Computed values

Within rev-vdW-DF2//r2SCAN+rVV10, the reaction Sc(C2H5)2* + F* → Sc vacancy + ScF(C2H5)2(g) at a top Sc atom (originally bonded to 5 F) on 5-fold site on the ScF₃(100) surface (1.62 nm² cell) (remark: not checked against measurements; includes a rearrangement of the surface; the vacancy's form may be peculiar to r2SCAN+rVV10) is found to have a desorption energy of the etch product of 4.77 eV.